r²SCAN gives strontium lanthanum silicide (SrLaSi4) (I-4m2) a crystallographic density Dx of 4.19 g cm⁻³, a cohesive energy Ec of 4.64 eV atom⁻¹ and a density of states at the Fermi level of 0.30 per eV per atom. r²SCAN gives V3Cr3BP2 (P-62m) (without spin polarization) a crystallographic density Dx of 6.36 g cm⁻³, a cohesive energy Ec of 4.78 eV atom⁻¹ and a density of states at the Fermi level of 0.33 per eV per atom. r2SCAN+D4 predicts that AlOF (P3m1) has a crystallographic density Dx of 3.21 g cm⁻³ and an energy relative to competing phases of 245 meV/atom. GGA-PBE gives cesium manganese chloride (Cs2MnCl6) (Fm-3m) a crystallographic density Dx of 3.05 g cm⁻³, an energy relative to competing phases of -95 meV/atom and a cohesive energy Ec of 3.06 eV atom⁻¹.